Computed values

LuGe2 (space group Cmcm), r2SCAN structure, axes c < a < b | LAK | areal ballistic conductance for transport normal to the (001) plane 0.709 ×10¹⁵ S/m² | areal ballistic conductance for transport normal to the (100) plane 0.613 ×10¹⁵ S/m² | areal ballistic conductance for transport normal to the (010) plane 0.390 ×10¹⁵ S/m² | areal ballistic conductance for transport normal to the (110) plane 0.606 ×10¹⁵ S/m² | areal ballistic conductance for transport normal to the (101) plane 0.637 ×10¹⁵ S/m² | areal ballistic conductance for transport normal to the (011) plane 0.698 ×10¹⁵ S/m²